Calculated properties

Crystal, Symmetry, System, Method, "Δr(P, nearest ideal Si site) [Å]"
TiSi2, Cmcm, "added P atom, having taken the site of one Si, which it pushed off", r²SCAN, 0.37